compound & symmetry & method & result \\
\hline
tetragonal Al2CGe2Sc2 & No. 139 & DFT (r2SCAN) & unscreened Drude plasma frequency ħω_p 2.70 eV; smallest eigenvalue of the unscreened plasma frequency tensor 2.51 eV; lowest plasmon excitation energy 16.72 eV; absorptance averaged over the solar spectrum in the opaque limit 48 %; daylight transmittance of a 10 nm film 21 %; spectral width of the indefinite-permittivity range 0.00 eV \\
tetragonal CrMoTa2 & No. 123 & DFT (r2SCAN) & unscreened Drude plasma frequency ħω_p 6.07 eV; smallest eigenvalue of the unscreened plasma frequency tensor 4.86 eV; lowest plasmon excitation energy 15.02 eV; absorptance averaged over the solar spectrum in the opaque limit 37 %; daylight transmittance of a 10 nm film 21 %; spectral width of the indefinite-permittivity range 0.00 eV \\
orthorhombic Ba3In3Pd2 & No. 63 & DFT (r2SCAN) & unscreened Drude plasma frequency ħω_p 2.77 eV; smallest eigenvalue of the unscreened plasma frequency tensor 1.78 eV; lowest plasmon excitation energy 9.26 eV; plasmonic figure of merit −ε′/ε″ at 633 nm 0.37; absorptance averaged over the solar spectrum in the opaque limit 43 %; daylight transmittance of a 10 nm film 39 % \\
orthorhombic Au4Ga5Y2 & No. 69 & DFT (r2SCAN) & unscreened Drude plasma frequency ħω_p 4.28 eV; smallest eigenvalue of the unscreened plasma frequency tensor 3.82 eV; lowest plasmon excitation energy 12.47 eV; plasmonic figure of merit −ε′/ε″ at 633 nm 0.35; absorptance averaged over the solar spectrum in the opaque limit 36 %; daylight transmittance of a 10 nm film 18 % \\
Sr2Mg6Zn & C2/m & DFT (r2SCAN) & unscreened Drude plasma frequency ħω_p 4.16 eV; smallest eigenvalue of the unscreened plasma frequency tensor 3.90 eV; lowest plasmon excitation energy 9.98 eV; plasmonic figure of merit −ε′/ε″ at 633 nm 1.3; absorptance averaged over the solar spectrum in the opaque limit 23 %; daylight transmittance of a 10 nm film 34 % \\
orthorhombic Au2Mg3Zn9 & No. 71 & DFT (r2SCAN) & unscreened Drude plasma frequency ħω_p 6.28 eV; smallest eigenvalue of the unscreened plasma frequency tensor 5.94 eV; lowest plasmon excitation energy 11.97 eV; plasmonic figure of merit −ε′/ε″ at 633 nm 0.95; absorptance averaged over the solar spectrum in the opaque limit 22 %; daylight transmittance of a 10 nm film 19 % \\
tetragonal SSiTh & No. 139 & DFT (r2SCAN) & unscreened Drude plasma frequency ħω_p 3.34 eV; smallest eigenvalue of the unscreened plasma frequency tensor 1.01 eV; lowest plasmon excitation energy 17.44 eV; absorptance averaged over the solar spectrum in the opaque limit 53 %; daylight transmittance of a 10 nm film 39 %; spectral width of the indefinite-permittivity range 0.81 eV \\
tetragonal AgSc2Zr & No. 123 & DFT (r2SCAN) & unscreened Drude plasma frequency ħω_p 3.92 eV; smallest eigenvalue of the unscreened plasma frequency tensor 3.35 eV; lowest plasmon excitation energy 13.21 eV; plasmonic figure of merit −ε′/ε″ at 633 nm 0.31; absorptance averaged over the solar spectrum in the opaque limit 39 %; daylight transmittance of a 10 nm film 28 % \\
monoclinic Cu2Mg3Y2 & No. 12 & DFT (r2SCAN) & unscreened Drude plasma frequency ħω_p 4.46 eV; smallest eigenvalue of the unscreened plasma frequency tensor 3.90 eV; lowest plasmon excitation energy 12.02 eV; plasmonic figure of merit −ε′/ε″ at 633 nm 0.76; absorptance averaged over the solar spectrum in the opaque limit 31 %; daylight transmittance of a 10 nm film 34 % \\
monoclinic Cu2RhY2 & No. 12 & DFT (r2SCAN) & unscreened Drude plasma frequency ħω_p 3.37 eV; smallest eigenvalue of the unscreened plasma frequency tensor 2.80 eV; lowest plasmon excitation energy 12.54 eV; plasmonic figure of merit −ε′/ε″ at 633 nm 0.17; absorptance averaged over the solar spectrum in the opaque limit 41 %; daylight transmittance of a 10 nm film 26 % \\
hexagonal Al9BaPt & No. 194 & DFT (r2SCAN) & unscreened Drude plasma frequency ħω_p 3.97 eV; smallest eigenvalue of the unscreened plasma frequency tensor 3.58 eV; lowest plasmon excitation energy 13.33 eV; plasmonic figure of merit −ε′/ε″ at 633 nm 0.22; absorptance averaged over the solar spectrum in the opaque limit 33 %; daylight transmittance of a 10 nm film 13 % \\
Sr2Pt3ZnSn4 & P-4m2 & DFT (r2SCAN) & unscreened Drude plasma frequency ħω_p 4.89 eV; smallest eigenvalue of the unscreened plasma frequency tensor 3.92 eV; lowest plasmon excitation energy 12.32 eV; plasmonic figure of merit −ε′/ε″ at 633 nm 0.36; absorptance averaged over the solar spectrum in the opaque limit 38 %; daylight transmittance of a 10 nm film 31 % \\